First-principles data

Q: What does r2SCAN+rVV10 on rescaled r2SCAN geometries give for H bound to the Si vacancy in TaSi2 (tantalum disilicide) (P6222, #180) (remark: not checked against measurements)?
A: The log10 of the vacancy concentration per host atom required to trap 50% of the H at 100 °C is -14.3, the log10 of the vacancy concentration per host atom required to trap 50% of the H at 400 °C is -8.2 and the log10 of the vacancy concentration per host atom required to trap 50% of the H at 800 °C is -5.4.